Calculated properties

1. gaseous Mo(CNMe), name: (methyl isocyanide)molybdenum: binary-encounter-Bethe (BEB) theory on Hartree-Fock orbitals with an ωB97M-V threshold (remark: not checked against measurements; Hartree-Fock's electronic state may differ from DFT's; a ground state's spin is unsure) peak total electron-impact ionization cross section 12.8 Å², electron energy at the peak of the ionization cross section 68 eV
2. Si0.5Ge0.5(100)-(2×1), one H per dimer atom, with 3.3 HCl nm⁻² adsorbed, 1.23 nm² surface cell: rev-vdW-DF2//r2SCAN+rVV10 (remark: a rebuilt layer, which a real surface needn't reach; one random arrangement of the alloy; r2SCAN+rVV10 missed its lab check on level shifts) shift of the vacuum level from the unmodified surface (against the potential deep in the slab) 0.44 eV
3. antiparallel bilayer HfSe2 with AbC AcB stacking, biaxial strain of +4%, stacking sequence read from the bottom up, capital letters denote anions: HSE06-D3(BJ) on r2SCAN+rVV10 geometries (remark: not checked against measurements) electrostatic potential step (vacuum above minus below) 24.1 mV
4. amorphous Al2O3 with 7.2 OH per nm², HfCl4 adsorbed on a full inhibitor layer of butylphosphonic acid (bound by BuPO3H2 + OH* → PC4H10O3* + H2O; 5.4 per nm²), less one molecule per cell,, 1.11 nm² cell, gas at 10 Pa: transition-state theory on r2SCAN+rVV10 (remark: not checked against measurements; it binds more strongly between the inhibitors; one patch of a glass that a learned potential made; rates may be too high at low temperature; the reference layer relaxed to a lower form; the slab has a lower form; with estimated vibrations) log10 of the equilibrium fractional coverage by the intact molecule, ignoring reactions (250 °C) -5.1
5. polar orthorhombic (Pca21) Hf0.5Zr0.5O2 with Ti on 9.38% of the cation sites, 0 GPa, one Zr15Hf14Ti3O64 quasirandom supercell, spatially uniform +P to −P switching, cross-plane oxygen motion through Pbcm: HSE06 on r2SCAN+rVV10 geometries (remark: not checked against measurements) switching barrier 162.5 meV per formula unit
6. monoclinic InGaZnO4 (space group P2/m), aluminum-oxygen pair (Al(Zn)–O(i)), Ga and Zn ordered in rows, charge -1, C1 symmetry, local vibrational mode: the highest of 5 found about its light atoms: DFT (r2SCAN) (remark: its lab check passed, but had no case like this; further local modes may be missing) isotope shift of the harmonic wavenumber (¹⁸O in place of ¹⁶O at an O 1.78 Å from the defect's Al) -3.8 cm-1
7. atomic N adsorbed on Mo(111): r2SCAN+rVV10//rev-vdW-DF2 (remark: the same calculation in rev-vdW-DF2 missed its lab check) formation energy (against NH3(g) and H2(g)) -0.67 eV
8. amorphous In-Ga-Zn-O (In:Ga:Zn = 1:1:4), Zn atom (bonded to 4 O; 3.77 Å from the defect) at an O vacancy holding one H (charge +1; as H on metal; the missing O was bonded to 4 Zn; nearest metals Zn at 2.0 Å, Zn at 2.0 Å, Zn at 2.0 Å, Zn at 3.0 Å and Zn at 3.4 Å): DFT (r2SCAN) (remark: such values missed their lab check; a learned potential made the glass) quadrupole coupling C_Q of ⁶⁷Zn 20.2 MHz, field-gradient asymmetry η 0.73
9. gas-phase dissociative ionization e⁻ + As2 → As⁺ + As + 2 e⁻, parent molecule: diarsenic: r2SCAN-D4//ωB97X-D3(BJ) (remark: an atom's spin-orbit lowering may be too small) thermochemical threshold energy at 0 K 13.82 eV
10. α-cristobalite SiO2(101) with 4.9 single silanols per nm², reaction O-SiH3* + H → O-SiH2* + H2 (hydrogen abstraction by a radical; following O-H* + SiH3(NiPr2) → O-SiH3* + HNiPr2; the grafted Si is bonded to one O of the surface), 1.63 nm² cell: r2SCAN+rVV10 (remark: charges from the smooth valence density) Bader charge of the reacting Si atom at the transition state 2.77 e
11. cubic NiAl (space group Pm-3m), silver on the nickel site (AgNi), rich conditions defined by equilibrium with the elemental solids or by vacancy formation energies falling to zero, other intermetallic or compound phases disregarded: optB86b-vdW on r2SCAN geometries (remark: not checked against measurements) solution energy (Ni-rich, Ag from bulk Ag) 1.68 eV, solution energy (Al-rich, Ag from bulk Ag) 0.62 eV
12. hydroxylated anatase TiO2(001) surface with a terminal OH density of 4.7 nm⁻², reaction O-H* + (O)2Ti(OiPr)2* → (O)3Ti(OiPr)* + iPrOH (later ligand exchange; following O-H* + Ti(OiPr)4 → O-Ti(OiPr)3* + iPrOH and then O-H* + O-Ti(OiPr)3* → (O)2Ti(OiPr)2* + iPrOH; the grafted Ti is bonded to two O of the surface), 1.28 nm² surface cell: ωB97M-V//r2SCAN+rVV10 (remark: r2SCAN+rVV10 missed its lab check on barriers; may be largely strain) activation barrier 0.49 eV, reverse barrier (from the adsorbed products) 0.12 eV, overall barrier (largest rise from any state to a later one, desorption included) 1.02 eV
13. aqueous equilibrium [Fe(CN)3(H2O)3]⁻ + CN⁻ ⇌ [Fe(CN)4(H2O)2]²⁻ + H2O, ligand, in any protonation state: cyanide: r2SCAN-D4/SMD//B3LYP-D4 with 12 explicit outer waters (remark: the same calculation in ωB97M-V/SMD missed its lab check; the method's mean absolute error on like measurements is 1.9 log units; a species may have a lower form) log10 of the binding constant at 25 °C 21.7
14. Ta in place of one Nb atom 1.2 Å below the Si-terminated NbSi2(10-12) surface: RPBE on rescaled rev-vdW-DF2 geometries (remark: the same calculation in rev-vdW-DF2 missed its lab check on pure metals) substitution energy (Ta taken from solid Ta, Nb returned to solid Nb) 0.25 eV, segregation energy (from the like site 4.1 Å deep, negative if this site is favored) 0.03 eV
15. amorphous In-Ga-Zn-O (In:Ga:Zn = 3:2:1), O atom (bonded to 2 In, 1 Ga and 1 Zn at 1.91 to 2.18 Å), quenched structure 2, no defects: LAK on r2SCAN geometries (remark: such values missed their lab check; a learned potential made the glass) quadrupole coupling C_Q of ¹⁷O -2.10 MHz
16. single Ti atom on free-standing graphene with a V_C monovacancy, 6% biaxial tensile strain, adsorbed state, relaxed: r2SCAN+rVV10 (remark: this method missed its lab check) distance from the sheet's mid-plane 0.97 Å